Calculated properties

Calculations on Al2B4N5Sb in Amm2 with rev-vdW-DF2 yield a volume per atom of 12.6 A^3/atom.
With DFT (PBEsol), we obtain for Ga5AlP6 in P3m1 (+1% uniaxial strain along [1-100], other dimensions held) a direction-averaged hole mass mh (harmonic mean) of 0.254 m_e.
With PET-MAD-S 1.6+D3(BJ) (machine-learned potential), we obtain for Cd6S3Se2Te in Cm (+1.6% uniaxial strain along [010]) a volume per atom of 27.6 A^3/atom.
Calculations on the gold indium selenide AuInSe2 in I4/mcm with PET-OMAD-S (machine-learned potential) (remark: without LO-TO splitting) yield a maximum zone-center phonon frequency (no LO-TO splitting) of 232 cm⁻¹.
With WC, we obtain for the titanium tungsten carbide TiWC2 in R-3m a calculated VBM–CBM gap of 0.00 eV.
With EAM (force field), we obtain for hexagonal close-packed Ag a lowest zone-center optical phonon frequency (negative if imaginary) of 73.77 cm⁻¹.
Calculations on V2GaN MAX phase (-1% uniaxial strain parallel to [0001]) with DFT (PBE) yield a volume per atom of 11.8 A^3/atom.
With MACE-MPA-0 (machine-learned potential), we obtain for the lithium platinum oxide Li2PtO2 in Immm (constrained to the Li2NiO2 lattice) (remark: doubtful: it relaxed to a cell whose proportions differ from the given one's by over 8%) a Voigt–Reuss–Hill shear modulus of 45.91 GPa, a polycrystalline Young's modulus (Hill) of 122.8 GPa, a VRH Poisson's ratio of 0.338, a polycrystalline longitudinal elastic wave velocity vl of 4.955 km s⁻¹, a vt (polycrystal) of 2.454 km s⁻¹ and an elastic-constant Debye temperature TD of 374.5 K.
With DFT (PBEsol), we obtain for FePt2Ni intermetallic in P4/mmm (-1% uniaxial strain parallel to [001]) a lattice parameter a of 3.824 Å, a unit-cell parameter c of 3.593 Å, a calculated density of 15.95 g cm⁻³, an average nearest-neighbor distance of 2.624 Å, a shortest Ni nearest-neighbour distance of 2.624 Å and a longest Ni bond length in the first coordination shell of 2.704 Å. Experimentally, unstrained FePt2Ni (ferronickelplatinum, P4/mmm) has a = 3.871, c = 3.635 Å and a density of 15.39 g/cm³.
Calculations on ZrGe2SiO8 in P2/m with DFT (r2SCAN) yield a volume per atom of 9.9 A^3/atom.
With AM05, we obtain for the hafnium niobium vanadium carbide HfNb2VC4 in R3m (+1% (0001) biaxial strain) a density of states N(E) averaged over approximately EF ± 0.2 eV of 0.427 states/eV per atom.
With MACE-MPA-0 (machine-learned potential), we obtain for antiperovskite Sc3InN in Pm-3m a formation energy per atom of -1.15 eV per atom.
Calculations on ordered SnS0.5Se0.5 in R-3m (-2% (10-10) biaxial strain) with DFT (PBE) yield a volume per atom of 25.8 A^3/atom.
Calculations on alumotantite (AlTaO4) (+1% biaxial strain parallel to (001), zero out-of-plane strain) with DFT (LDA) yield a calculated Eg^dir of 3.183 eV.
With PET-OMat-S+D3(BJ) (machine-learned potential), we obtain for the cadmium chloride CdCl2 in R-3m (+0.75% uniaxial strain parallel to [1-100]) a strain energy per atom of 0.181 meV per atom and a longitudinal stress in uniaxial tension (+) or compression (−) of 0.309 GPa.
Calculations on MgZnAl4S8 in F-43m with DFT (PBEsol) yield an ε(0) of 10.8.
Calculations on NiAsS3 in C2/m with DFT (LDA) (remark: doubtful: it includes the strain energy of another functional's geometry) yield a formation energy per atom of -0.24 eV per atom.
Calculations on the cadmium indium nitride Cd2InN in Cmcm with DFT (PBE) yield a formation energy per atom of 0.44 eV per atom.
Calculations on ordered Si0.5Ge0.5 in P21 with DFT (PBEsol) yield a B0 of 69 GPa.
Calculations on Al2Cu in P-3m1 (+4.5% biaxial strain in the (11-20) plane) with revTPSS yield a density of states N(E) averaged over approximately EF ± 0.2 eV of 0.267 states/eV per atom and a mean Fermi speed of 10.37 10⁵ m/s.
Calculations on ordered Hf0.5Zr0.5O2 in Cmmm (+0.8% uniaxial strain parallel to [001]) with DFT (PBEsol) yield a longest O bond length in the first coordination shell of 2.100 Å and an average lateral strain of -0.264 %.
Calculations on the copper indium scandium oxide Cu2InScO4 in P-3m1 with DFT (PBE) (remark: doubtful) yield an ε(0) of 11.9.
With DFT (PBEsol), we obtain for Pb2SbNbO6 in Amm2 (+2.4% (001) biaxial strain) a lattice parameter a of 6.174 Å, a unit-cell edge length b of 4.077 Å, a unit-cell parameter c of 12.63 Å, a calculated density of 7.623 g cm⁻³, an average nearest-neighbor distance of 2.061 Å and a shortest Sb nearest-neighbour distance of 2.034 Å.
Calculations on the magnesium titanium oxide MgTi4O8 in R-3m (-0.8% (0001) biaxial strain) with MACE-MPA-0 (machine-learned potential) yield a volume per atom of 11.5 A^3/atom.
Calculations on Fe2PtPd3Ni2 intermetallic in Pmm2 with PW91 (remark: doubtful: it includes the strain energy of another functional's geometry) yield a formation energy per atom of -0.07 eV per atom.
Calculations on Li2InSb in P4/mmm (+1.6% biaxial strain in the (001) plane) with DFT (PBEsol) (remark: doubtful: the k-mesh, or the interpolation on it, may be too coarse) yield a strain energy per atom of 2.212 meV per atom and an average in-plane normal stress (+ tensile, − compressive) of 1.299 GPa.
Calculations on ordered Ba0.5Sr0.5NbO3 in P4/mmm with DFT (PBE) yield an elastic-constant Debye temperature TD of 509.4 K.
Calculations on InGa in Aem2 (+2.4% uniaxial strain along [001]) with DFT (r2SCAN) yield a lattice parameter a of 9.623 Å, a unit-cell edge length b of 4.903 Å, a unit-cell parameter c of 8.236 Å, a calculated density of 6.309 g cm⁻³, an average nearest-neighbor distance of 2.704 Å and a shortest In nearest-neighbour distance of 2.826 Å.
Calculations on the sodium silver oxide NaAgO in I4/mmm (ε = +2% along [001], all other strain components zero) with DFT (PBE) yield an average nearest-neighbor distance of 2.187 Å, a shortest Na nearest-neighbour distance of 2.393 Å and a longest Na bond length in the first coordination shell of 2.411 Å.
Calculations on In2SeS in R3m with PET-OMat-S+D3(BJ) (machine-learned potential) yield a stiffness matrix element C44 of 7.10 GPa and a VRH Poisson's ratio of 0.294.
Calculations on ThZn2 intermetallic in P6/mmm with DFT (r2SCAN) (remark: doubtful) yield a mean Fermi speed of 3.414 10⁵ m/s.
Calculations on GePbCSn in P3m1 with SCAN (remark: doubtful: it includes the strain energy of another functional's geometry) yield a formation energy per atom of 0.92 eV per atom.